Computed values

orthorhombic ZrP2(010) slab (Pnma), film 7.0 angstroms in thickness by PBEsol → surface energy 1.66 J/m2
tetragonal CrSi2(110) slab (I4/mmm), film 6.5 angstroms in thickness by PBEsol (remark: doubtful) → surface energy 2.29 J/m2
orthorhombic ordered Zr0.25Ti0.75O2 (C222) by PBE → mean electron effective mass 0.69 m_e
Ge7Si3 (Cm) by GFN1-xTB (tight binding) → calculated gap between filled and empty levels 0.112 eV
monoclinic ordered Si0.5Ge0.5(001) slab (C2/c), 5.6 Å film with H-terminated surfaces by PBE → ionization energy 5.28 eV
Rh2O3(II)-type In2O3(100) slab, film 11.9 angstroms in thickness by vdW-DF-C09 → ionization energy 5.95 eV; vs observed: In2O3 (Ia-3): ionisation energy 8.15 eV
cubic TaZr3C4 (Pm-3m) by LDA (remark: doubtful: it includes the strain energy of another functional's geometry) → formation energy -0.87 eV/atom
orthorhombic MgCa3OF6 (Pmn2_1) by SevenNet-0 (machine-learned potential) → volume 13.9 Å³/atom